First-principles data

compound, symmetry, functional, remark, top zone-centre optical mode [cm⁻¹]
Ru7Ge4, "Imm2, orthorhombic", MACE-MPA-0 (machine-learned potential), without LO-TO splitting, 267
Pd9V7, "I4/mmm, tetragonal", DFT (PBEsol), without LO-TO splitting, 265
SnSc2Sb, "Cmcm, orthorhombic", hybrid DFT (HSE06), without LO-TO splitting, 242
Sc2S2Se, "R-3m, rhombohedral", rev-vdW-DF2, without LO-TO splitting, 345